Computed values

r2SCAN meta-GGA predicts that the (10-10) surface of AuPd2InSn2 in P-3m1 (11.9 Å film) has a calculated band gap Eg of 0.00 eV.
DFT (PBEsol) predicts that the (001) surface of FeSbSe in P21/c (11.3 Å film) (remark: doubtful) has an E_vac − E_CBM of 4.48 eV.
r2SCAN meta-GGA gives gallium at the magnesium position (4-fold site) in Mg3Nb6O11 in P-3m1 (1 in 6) a substitutional energy of 3.09 eV.
r2SCAN+D3(BJ) predicts that Re substituting for Ta in Ba4Ta2O9 in P63/m (1 in 4) (remark: doubtful: it includes the strain energy of another functional's geometry) has a substitutional energy of 5.84 eV.